Calculated properties

formula	method	advance of the dopant front during drive-in [nm]	sheet resistance [Ω/sq]	junction steepness [nm/decade]	surface concentration of electrically active dopant [10¹⁹ cm⁻³]
20 nm P-doped Si layer (1×10²¹ cm⁻³) on a substrate doped with B (1×10¹⁸ cm⁻³) after annealing at 1170 °C for 0.001 s	our DFT code (PBEsol)	2.36	246	0.353	34.4
indium-doped silicon (1×10¹⁸ cm⁻³) topped by 20 nm doped with phosphorus to 4×10²⁰ cm⁻³, after a drive-in of 0.01 s at 1200 °C	VASP (LDA)	9.15	227	1.17	33.3
20 nm of Si with 1×10²¹ cm⁻³ As on 1×10¹⁸ cm⁻³ B, after 0.04 s at 1250 °C	VASP (r2SCAN) with the Fermi model	14.4	246	1.79	19.3
indium-doped silicon (1×10¹⁸ cm⁻³) topped by 20 nm doped with arsenic to 4.6×10²⁰ cm⁻³, after a drive-in of 0.035 s at 1200 °C	our DFT code (PBEsol)	3.54	302	0.492	19.5